First-principles data

alpha-Al2O3 [R-3c], nearest-neighbor Si_Al–Ge_Al pair, charge 0; r2SCAN (remark: such values missed their lab check, which had only other elements); initial-state Al 2p BE shift vs. the perfect crystal (avg. of 2 atoms, 2.8 Å from defect center): 0.04 eV; initial-state Al 2p BE shift vs. the perfect crystal (avg. of 3 atoms, 3.0 Å from defect center): -0.02 eV
wurtzite AlN, point defect Cl_N, charge +2; r2SCAN (remark: such values missed their lab check, which had only other elements); initial-state Al 2p BE shift vs. the perfect crystal (avg. of 3 atoms, 2.3 Å from defect center): 1.56 eV; ΔE_B(Al 2p) w.r.t. perfect bulk (initial-state approx., 1 atom, 2.5 Å from defect center): 1.46 eV